Task: estimate the r2SCAN with spin–orbit coupling result for BaNi(PO4)2 (space group C2/m).
Answer: hole-band spin splitting 0.00 meV, valence-band spin-splitting coefficient α 0.00 eV Å, energy separation of the spin-split conduction bands 0.00 meV and linear spin-splitting coefficient of the conduction band 0.00 eV Å

Task: estimate the r2SCAN with spin–orbit coupling result for BaZn(CO3)2 (space group R-3).
Answer: hole-band spin splitting 0.00 meV, valence-band spin-splitting coefficient α 0.00 eV Å, energy separation of the spin-split conduction bands 0.00 meV and linear spin-splitting coefficient of the conduction band 0.00 eV Å

Q: What does r2SCAN with spin–orbit coupling give for C8F8 (space group I41/a)?
A: The hole-band spin splitting is 0.00 meV, the valence-band spin-splitting coefficient α is 0.00 eV Å, the energy separation of the spin-split conduction bands is 0.00 meV and the linear spin-splitting coefficient of the conduction band is 0.00 eV Å.

Task: estimate the r2SCAN with spin–orbit coupling result for SbF3 (space group C2/m).
Answer: hole-band spin splitting 0.00 meV, valence-band spin-splitting coefficient α 0.00 eV Å, energy separation of the spin-split conduction bands 0.00 meV and linear spin-splitting coefficient of the conduction band 0.00 eV Å

Task: estimate the r2SCAN with spin–orbit coupling result for Ba2Sb2O5 (space group Pnma).
Answer: hole-band spin splitting 0.00 meV, valence-band spin-splitting coefficient α 0.00 eV Å, energy separation of the spin-split conduction bands 0.00 meV and linear spin-splitting coefficient of the conduction band 0.00 eV Å

Q: What does r2SCAN with spin–orbit coupling give for Ag5PSe4Br2 (space group Amm2)?
A: The hole-band spin splitting is 7 meV, the energy separation of the spin-split conduction bands is 0.00 meV and the linear spin-splitting coefficient of the conduction band is 0.10 eV Å.

Q: What does r2SCAN with spin–orbit coupling give for K2AuInCl6 (space group P1)?
A: The hole-band spin splitting is 93 meV, the energy separation of the spin-split conduction bands is 6 meV and the linear spin-splitting coefficient of the conduction band is 0.17 eV Å.

Q: What does r2SCAN with spin–orbit coupling give for C3H4CuN3S (space group P21/c)?
A: The hole-band spin splitting is 0.00 meV, the valence-band spin-splitting coefficient α is 0.00 eV Å, the energy separation of the spin-split conduction bands is 0.00 meV and the linear spin-splitting coefficient of the conduction band is 0.00 eV Å.

Task: estimate the r2SCAN with spin–orbit coupling result for CsTlGeOS2 (space group C2/m).
Answer: hole-band spin splitting 0.00 meV, valence-band spin-splitting coefficient α 0.00 eV Å, energy separation of the spin-split conduction bands 0.00 meV and linear spin-splitting coefficient of the conduction band 0.00 eV Å

Task: estimate the r2SCAN with spin–orbit coupling result for K2Sr3I8 (space group C2/m).
Answer: hole-band spin splitting 0.00 meV, valence-band spin-splitting coefficient α 0.00 eV Å, energy separation of the spin-split conduction bands 0.00 meV and linear spin-splitting coefficient of the conduction band 0.00 eV Å

Q: What does r2SCAN with spin–orbit coupling give for Tl2HgSnCl4 (space group C2/m)?
A: The hole-band spin splitting is 0.00 meV, the valence-band spin-splitting coefficient α is 0.00 eV Å, the energy separation of the spin-split conduction bands is 0.00 meV and the linear spin-splitting coefficient of the conduction band is 0.00 eV Å.

Task: estimate the r2SCAN with spin–orbit coupling result for BaYAuSe3 (space group P21/m).
Answer: hole-band spin splitting 0.00 meV, valence-band spin-splitting coefficient α 0.00 eV Å, energy separation of the spin-split conduction bands 0.00 meV and linear spin-splitting coefficient of the conduction band 0.00 eV Å

Q: What does r2SCAN with spin–orbit coupling give for Ba2CaSe3 (space group Fddd)?
A: The hole-band spin splitting is 0.00 meV, the valence-band spin-splitting coefficient α is 0.00 eV Å, the energy separation of the spin-split conduction bands is 0.00 meV and the linear spin-splitting coefficient of the conduction band is 0.00 eV Å.

Q: What does r2SCAN with spin–orbit coupling give for KAuO2 (space group Pmmm)?
A: The hole-band spin splitting is 0.00 meV, the valence-band spin-splitting coefficient α is 0.00 eV Å, the energy separation of the spin-split conduction bands is 0.00 meV and the linear spin-splitting coefficient of the conduction band is 0.00 eV Å.

Q: What does r2SCAN with spin–orbit coupling give for Ag3VO4 (space group Pmn21)?
A: The hole-band spin splitting is 0.00 meV and the energy separation of the spin-split conduction bands is 0.00 meV.

Task: estimate the r2SCAN with spin–orbit coupling result for YCu3S3 (space group P-31m).
Answer: hole-band spin splitting 0.00 meV, valence-band spin-splitting coefficient α 0.00 eV Å, energy separation of the spin-split conduction bands 0.00 meV and linear spin-splitting coefficient of the conduction band 0.00 eV Å